{"compound": "Zr2AuAg", "space_group": "Pmmm", "method": "PET-OMat-S (machine-learned potential)", "remark": "doubtful: it relaxed to a cell whose proportions differ from the given one's by over 8%", "lowest optical phonon at the zone centre (negative if imaginary) [cm⁻¹]": 75.12}